DFT results

crystal, symmetry, theory, bulk modulus B0 [GPa]
YRu4P2, P42/mnm, PET-MAD-S 1.6 (machine-learned potential), 185